The reaction GaI* + 2 F* → GaF2I(g) at the added Ga atom (originally bonded to 6 F) on GaF3(01-12) with a single GaF3 unit added (2.01 nm² surface cell) was studied in rev-vdW-DF2//r2SCAN+rVV10 (remark: not checked against measurements), where its desorption energy of the etch product equals 2.07 eV.
Within PBE0-D3(BJ)/SMD//B3LYP-D4, the Ga-N hydrolysis step in acidic wet etching of GaN (modeled by the Ga(OH)2(H2O)-NH2 cluster) with aqueous H3O⁺ (3 additional explicit water molecules, 1 M etchant, hydrolysis) (remark: this method missed its lab check; the metal has fewer neighbors than in many solids, so may react far more easily than its film; the metal may hold too few waters; ωB97M-V's barriers on metals are below measured ones) is found to have a Gibbs energy barrier at 25 °C (largest rise from the reactants or any minimum reached first) of 56.4 kJ/mol and a log10 of the Eyring rate per bond in s⁻¹ (25 °C, 1 mol/L of etchant) of 2.9.
the gas-phase ligand exchange Rh(EtCp)(chd) + Al(CH3)3 → Rh(CH3)(chd) + Al(EtCp)(CH3)2 (chd: 1,3-cyclohexadiene) was studied in ωB97M-V//ωB97X-D3(BJ) (remark: not checked against measurements), where its transition-state enthalpy at 298 K (relative to the separated reactants, singlet path, step 1 of 2) equals 55.1 kJ/mol.
Within ωB97M-V//ωB97X-D3(BJ), gaseous AuBr3 (name: gold tribromide) is found to have an adiabatic electron affinity of 4.52 eV.